{"compound": "Mg7Sb", "space_group": "Fm-3m, no. 225", "method": "r²SCAN", "electric field gradient V_zz at Sb [×10²¹ V/m²]": 0.00}
{"compound": "Ti6CBi", "space_group": "R-3m, no. 166", "method": "r²SCAN", "electric field gradient V_zz at Bi [×10²¹ V/m²]": 22.0, "quadrupole asymmetry parameter for bismuth": 0.00, "abs(C_Q) for Bi [MHz]": 224, "highest Bi NQR frequency [MHz]": 37.4}
{"compound": "TiMo2Cr2", "space_group": "Cmcm", "method": "r²SCAN", "electric field gradient V_zz at Ti [×10²¹ V/m²]": 0.24, "quadrupole asymmetry parameter for titanium": 0.58, "abs(C_Q) for Ti [MHz]": 1.44, "highest Ti NQR frequency [MHz]": 0.297}
{"compound": "Bi2AmO4I", "space_group": "P4/mmm", "method": "r²SCAN", "electric field gradient V_zz at Bi [×10²¹ V/m²]": -18.2, "quadrupole asymmetry parameter for bismuth": 0.00, "abs(C_Q) for Bi [MHz]": 186, "highest Bi NQR frequency [MHz]": 31.0, "electric field gradient V_zz at O [×10²¹ V/m²]": 6.87, "quadrupole asymmetry parameter for oxygen": 0.79}